Computed values

[r2SCAN] interstitial H near the interface of SiO2 on the polar faces of 4H-SiC, 0.3 Å into the amorphous SiO2 from interface 2, the C face, (000-1), of 4H-SiC against SiO2, bonded to 1 C + 1 Si at charge +1, bonded to 1 Si at charge -1 (remark: one site in one model; shallow levels aren't counted; its depth differs with its charge): most stable defect charge state at the valence-band edge of 4H-SiC = 1 e, q(EF = EC), 4H-SiC = -1 e